DFT results

[PBEsol on HSE06 geometries] ordered Hf₀.₅Zr₀.₅O₂ (No. 7), Ga on the Hf site paired with La on the Hf site, polar orthorhombic phase, Hf and Zr in alternate (001) planes, charge -1, spin 1/2, about C1 symmetry, nucleus: La with 8 O at 2.31 to 2.93 Å, part of the defect, 4.48 Å from the atom with the most spin (remark: this charge is never the stable one): local spin population from Voronoi analysis = 0.021 electrons
[HSE06] monoclinic HfO₂, Nb on the Hf site paired with Sc on the Hf site, charge -1, spin 1/2, about C1 symmetry, nucleus: Sc with 7 O at 2.06 to 2.31 Å, part of the defect, 3.85 Å from the atom with the most spin: local spin population from Voronoi analysis = 0.004 electrons, atomic d spin population ρd (PAW sphere) = 0.004 electrons